DFT results

With r2SCAN+U, we obtain for LaFe4Cm3O12 (space group Pm) a hole eff. mass (b direction) of 4.2 m₀, a m*h (3° off [101]) of 4.8 m₀ and a m*h (2° off [10−1]) of 5.3 m₀.
With r2SCAN+rVV10, we obtain for Sr2YZrAs4 (space group P2/m) a C44 of 51.2 GPa, a C55 of 50.5 GPa, a C66 of 37.9 GPa, a C15 of -21.2 GPa, a C25 of 21.8 GPa and a C35 of -0.4 GPa.